First-principles data

the gas-phase reaction Al(CH3CH(CH3)O)(CH3)2 + Si(CH3)(OSiH3)3 → Al(CH3)3 + Si(OSiH3)3(OCH(CH3)2), second reactant: a molecular model of a methyl; surface modeled: a low-k organosilicate | transition-state theory with Eckart tunneling on PW6B95-D3(BJ)//ωB97X-D3(BJ) (remark: not checked against measurements; another of the model's groups binds in the highest saddle, which may lie too low) | log10 of the rate constant in cm³ molecule⁻¹ s⁻¹ (100 °C, high-pressure limit): -25.1 | log10 of the rate constant in cm³ molecule⁻¹ s⁻¹ (200 °C, high-pressure limit): -23.6 | log10 of the rate constant in cm³ molecule⁻¹ s⁻¹ (300 °C, high-pressure limit): -22.6 | log10 of the rate constant in cm³ molecule⁻¹ s⁻¹ (400 °C, high-pressure limit): -21.9
gas-phase oxidative addition MoCp2 + H2O → MoHCp2(OH) | transition-state theory with Eckart tunneling on ωB97M-V//ωB97X-D3(BJ) (remark: this method missed its lab check on rates; needs a change of spin, so may be far slower; may be far slower at low pressure) | log10 of the rate constant in cm³ molecule⁻¹ s⁻¹ (100 °C, singlet path, high-pressure limit): -22.8 | log10 of the rate constant in cm³ molecule⁻¹ s⁻¹ (200 °C, singlet path, high-pressure limit): -21.0 | log10 of the rate constant in cm³ molecule⁻¹ s⁻¹ (300 °C, singlet path, high-pressure limit): -19.8 | log10 of the rate constant in cm³ molecule⁻¹ s⁻¹ (400 °C, singlet path, high-pressure limit): -18.8
NbBr5 + CH3 → NbBr4 + CH3Br (abstraction, gas phase) | transition-state theory with Eckart tunneling on ωB97M-V//ωB97X-D3(BJ) (remark: not checked against measurements) | log10 of the rate constant in cm³ molecule⁻¹ s⁻¹ (100 °C, high-pressure limit): -14.2 | log10 of the rate constant in cm³ molecule⁻¹ s⁻¹ (200 °C, high-pressure limit): -13.8 | log10 of the rate constant in cm³ molecule⁻¹ s⁻¹ (300 °C, high-pressure limit): -13.5 | log10 of the rate constant in cm³ molecule⁻¹ s⁻¹ (400 °C, high-pressure limit): -13.3
ligand-exchange pathway from Si(CH3)4 + AlCl3 to SiCl(CH3)3 + Al(CH3)Cl2 in the gas phase | transition-state theory with Eckart tunneling on ωB97M-V//ωB97X-D3(BJ) (remark: not checked against measurements) | log10 of the rate constant in cm³ molecule⁻¹ s⁻¹ (100 °C, high-pressure limit): -28.8 | log10 of the rate constant in cm³ molecule⁻¹ s⁻¹ (200 °C, high-pressure limit): -25.8 | log10 of the rate constant in cm³ molecule⁻¹ s⁻¹ (300 °C, high-pressure limit): -23.8 | log10 of the rate constant in cm³ molecule⁻¹ s⁻¹ (400 °C, high-pressure limit): -22.3